Computed values

Formula  Space group  System  Functional  Bond length F-Si (at the defect, 64-site cell, one k-point) [Å]  Mean distance from P to 3 Si neighbours (for the defect's P, 64-site cell, one k-point) [Å]
zinc-blende SiGe  F-43m  P on Ge's site next to interstitial F, an ordered alloy, charge 0, C3v symmetry  PBEsol at r2SCAN's lattice  1.806  2.347